DFT results

crystal; space group; system; method; result
MnFeB2; Amm2; -; r²SCAN; "length of lattice vector a 2.928 angstrom; b-axis lattice constant 2.962 angstrom; unit-cell parameter c 7.657 angstrom; ρ 6.621 g/cm^3; mean NN distance 1.977 angstrom; shortest interatomic contact 1.779 angstrom"
Al5NiY; #123; Hf substitutional on Y (Hf_Y), 16.7% Hf doping; r²SCAN; "length of lattice vector a 4.182 angstrom; unit-cell parameter c 6.779 angstrom; average bond length at the dopant site (12 nearest neighbors) 2.914 angstrom; per-atom volume change ΔV/V0 -1.288 %"
Zn4Cu2Mg; #139; -; r²SCAN; "length of lattice vector a 6.362 angstrom; unit-cell parameter c 4.910 angstrom"
Ta2Ti; #139; -; r²SCAN; "length of lattice vector a 3.320 angstrom; unit-cell parameter c 9.655 angstrom; ρ 12.78 g/cm^3; mean NN distance 2.825 angstrom; shortest interatomic contact 2.802 angstrom"
Cu2ZnGeTe4; I-42m; Mn substituting for Ge, 1 in 4; r²SCAN; "length of lattice vector a 6.025 angstrom; unit-cell parameter c 11.98 angstrom; average bond length at the dopant site (4 nearest neighbors) 2.661 angstrom; per-atom volume change ΔV/V0 -0.146 %"
zircon (ZrSiO4); -; Y substitutional on Zr (Y_Zr), 1 of 8 replaced; r²SCAN; "length of lattice vector a 6.663 angstrom; unit-cell parameter c 6.010 angstrom; average bond length at the dopant site (8 nearest neighbors) 2.311 angstrom; per-atom volume change ΔV/V0 1.560 %"
tetragonal TiPbO3; -; Rh substitutional on Pb (Rh_Pb), 1 of 8 replaced; r²SCAN; "length of lattice vector a 3.887 angstrom; unit-cell parameter c 4.313 angstrom; per-atom volume change ΔV/V0 -0.015 %"
TiV2Ge2; P4/mbm; -; r²SCAN; "length of lattice vector a 6.619 angstrom; unit-cell parameter c 3.317 angstrom; ρ 6.741 g/cm^3; mean NN distance 2.510 angstrom; avg. distance from Ti to its 4 NNs 2.582 angstrom"